cubic PbLa3B [Pm-3m] by DFT (PBEsol) → density ρ 7.261 g cm⁻³, average distance from each atom to its closest neighbor 2.845 Å, a 5.255 Å, mean bond length between the La site and its 2 nearest neighbours 2.628 Å
tetragonal NiCo5Al2 [I4/mmm] by DFT (PBEsol) → density ρ 7.718 g cm⁻³, average distance from each atom to its closest neighbor 2.463 Å, a 4.926 Å, length of lattice vector c 7.222 Å, mean bond length between the Al site and its 12 nearest neighbours 2.493 Å
RhNiTi2Al4 [Imm2] by r2SCAN meta-GGA → density ρ 5.284 g cm⁻³, average distance from each atom to its closest neighbor 2.581 Å, a 5.847 Å, lattice parameter b 6.123 Å, length of lattice vector c 12.82 Å, average Ti-site bond length (first coordination sphere) 2.775 Å
Pb2Zn2S3Te [Amm2] by HSE06 hybrid DFT → density ρ 5.691 g cm⁻³, average distance from each atom to its closest neighbor 2.552 Å, a 4.121 Å, lattice parameter b 9.190 Å, length of lattice vector c 11.85 Å, mean bond length between the Zn site and its 4 nearest neighbours 2.503 Å
tetragonal ZnPb3S4 [P4/mmm] by r2SCAN meta-GGA → density ρ 6.845 g cm⁻³, average distance from each atom to its closest neighbor 2.637 Å, a 4.147 Å, length of lattice vector c 11.50 Å, mean bond length between the Zn site and its 6 nearest neighbours 2.757 Å
monoclinic AlSc4YN6 [P2/m] by r2SCAN meta-GGA → density ρ 4.547 g cm⁻³, average distance from each atom to its closest neighbor 2.220 Å, a 5.543 Å, lattice parameter b 3.194 Å, length of lattice vector c 7.833 Å, β (conventional cell) 90.28 degrees
KRuO3 [P21/m] by r2SCAN meta-GGA → density ρ 4.385 g cm⁻³, average distance from each atom to its closest neighbor 2.028 Å, a 6.670 Å, lattice parameter b 3.064 Å, length of lattice vector c 7.230 Å, β (conventional cell) 105.3 degrees
Pd4CuAg [C2/m] by r2SCAN meta-GGA → density ρ 11.13 g cm⁻³, average distance from each atom to its closest neighbor 2.704 Å, a 8.699 Å, lattice parameter b 3.942 Å, length of lattice vector c 5.488 Å, β (conventional cell) 108.8 degrees